Formula & Space group & Case & Functional & Remark & Lowest stable net charge [e] \\
\hline
zinc-blende cadmium(II) sulfide & - & antimony incorporated on the cadmium sublattice & r²SCAN with HSE06 band edges & a further charge may be stable & 0.00 \\
tetragonal lead titanium oxide & - & phosphorus incorporated on the oxygen sublattice, on the 1b site with 1 Ti neighbours at a mean 1.76 Å & DD-RSH-CAM & this method missed its lab check & -1 \\
As2Se3 & C2/m & W on As's site, on the 4i site with 6 Se neighbours at a mean 2.68 Å & hybrid DFT (HSE06) & a charge may not be stable; a further charge may be stable; this method missed its lab check & -4 \\
zinc-blende aluminium arsenide & #216 & phosphorus in an interstitial position & hybrid DFT (HSE06) & a lower state may be missing; a further charge may be stable; this method missed its lab check & -1 \\